Calculated properties

| Compound | Space group | Case | Theory | Remark | ΔHf [eV atom⁻¹] |
|---|---|---|---|---|---|
| rhombohedral Co1 Ni3 Si10 Ti1 | R3m | - | AM05 | doubtful: it includes the strain energy of another functional's geometry | -0.48 |
| tetragonal Bi1 O6 Rb1 Ru2 | P4/mmm | - | revPBE | doubtful: it includes the strain energy of another functional's geometry | -0.88 |
| monoclinic As2 Cu1 O10 V2 | P21/c | - | PBE+U | - | -1.87 |
| cubic Mg2 Pd1 Pt1 | Fm-3m | - | DFT (PBE) | - | -0.80 |
| trigonal N3 Ti1 Zr2 | P-3m1 | - | AM05 | doubtful: it includes the strain energy of another functional's geometry | -1.80 |
| tetragonal Ir1 La1 O4 Rb1 | I4mm | - | SevenNet-l3i5 (machine-learned potential) | - | -1.78 |
| rhombohedral Co1 Fe1 | R-3m | started as CuPt type | DFT (r2SCAN) | doubtful: it includes the strain energy of another functional's geometry | 0.01 |
| trigonal Au1 Cu1 Sn2 | P-3m1 | - | PET-OMAD-S (machine-learned potential) | - | -0.15 |